| Crystal | Space group | System | Functional | Volume [Å³/atom] |
|---|---|---|---|---|
| Mo2W2Si5Ge3 | I4mm, no. 107 | - | GGA-PBEsol | 13.9 |
| Ga4P2AsSb | P3m1, no. 156 | -1% uniaxial strain along [1-100] | SG4 | 22.5 |